Computed values

4H-SiC, Ga_Si–Mg_Si center, 4H polytype, charge -1, spin 1, on the hexagonal site of Si and the quasi-cubic site of Si, about C1 symmetry, nucleus: Mg with 4 C at 2.06 to 2.16 Å, part of the defect, 2.11 Å from the atom with the most spin by PBEsol on HSE06 geometries (remark: the ground state is unsure) => ²⁵Mg NQCC -9.75 MHz, local spin population from Voronoi analysis 0.089 electrons
MgO, Ti_Mg–v_Mg center, charge +1, spin 1/2, about Cs symmetry, nucleus: Mg with 6 O at 2.01 to 2.23 Å, 2.23 Å from the atom with the most spin by DD-PBE0 on HSE06 geometries (remark: HSE06, which gave the structure, may spread the hole too far) => ²⁵Mg NQCC 6.73 MHz, local spin population from Voronoi analysis 0.010 electrons